Computed values

Li2Sn3(P2O7)2 in P-1 was studied in DFT-r2SCAN, where its average Bader volume of Li equals 3.4 Å³, its average Bader volume of Sn equals 22.3 Å³, its average Bader volume of P equals 2.9 Å³ and its average Bader volume of O equals 16.6 Å³.
trigonal Ca2NaRb3F9 in P-3m1, no. 164 was studied in DFT-r2SCAN, where its average Bader volume of Rb equals 26.4 Å³, its average Bader volume of Na equals 7.5 Å³, its average Bader volume of Ca equals 11.1 Å³ and its average Bader volume of F equals 17.1 Å³.
Within DFT-r2SCAN, tetragonal AlHfIr2 in P4/mmm, no. 123 is found to have an average Bader volume of Ir of 22.6 Å³, an average Bader volume of Hf of 11.3 Å³ and an average Bader volume of Al of 5.7 Å³.
Within r²SCAN+rVV10, B1 CaPo is found to have an average Bader volume of Ca of 15.3 Å³ and an average Bader volume of Po of 53.4 Å³.
tetragonal CrHf5Sb2 in I4/mcm, no. 140 was studied in DFT-r2SCAN, where its average Bader volume of Hf equals 17.6 Å³, its average Bader volume of Cr equals 19.9 Å³ and its average Bader volume of Sb equals 29.5 Å³.
monoclinic TbKP4O12 in P21, no. 4 was studied in DFT-r2SCAN, where its average Bader volume of K equals 19.8 Å³, its average Bader volume of Tb equals 13.4 Å³, its average Bader volume of P equals 2.9 Å³ and its average Bader volume of O equals 16.0 Å³.
Within DFT-r2SCAN, Sc4TiTa3N8 in R-3m is found to have an average Bader volume of Sc of 8.6 Å³, an average Bader volume of Ti of 8.2 Å³, an average Bader volume of Ta of 10.9 Å³ and an average Bader volume of N of 12.0 Å³.
monoclinic AlIn3Sr3 in C2/m, no. 12 was studied in DFT-r2SCAN, where its average Bader volume of Sr equals 22.9 Å³, its average Bader volume of In equals 43.9 Å³ and its average Bader volume of Al equals 26.3 Å³.
Within DFT-r2SCAN, orthorhombic Al2BiLaO6 in Imm2, no. 44 is found to have an average Bader volume of La of 16.7 Å³, an average Bader volume of Bi of 16.4 Å³, an average Bader volume of Al of 3.1 Å³ and an average Bader volume of O of 11.8 Å³.
Within DFT-r2SCAN, cubic GaCuPdMn in F-43m, no. 216 is found to have an average Bader volume of Mn of 11.2 Å³, an average Bader volume of Pd of 17.9 Å³, an average Bader volume of Cu of 13.2 Å³ and an average Bader volume of Ga of 13.4 Å³.
Within DFT-r2SCAN, BaGe in Cmcm is found to have an average Bader volume of Ba of 31.3 Å³ and an average Bader volume of Ge of 34.9 Å³.
Within DFT-r2SCAN, orthorhombic Co3YLa in Cmcm, no. 63 is found to have an average Bader volume of La of 21.8 Å³, an average Bader volume of Y of 17.7 Å³ and an average Bader volume of Co of 20.3 Å³.